Computed values

strontium nickel antimonide (Sr3Ni2Sb4) [C2/m] | r2SCAN+rVV10 | colour CIELAB (L*) 72 | colour CIELAB (a*) 0.00 | colour CIELAB (b*) 5 | colour CIELAB (C*) 5
Ba4ClSe3 [I4/mmm] | r2SCAN+rVV10 | nearest neighbours (Ba–Se) 3.22 Å | nearest neighbours (Ba–Cl) 3.26 Å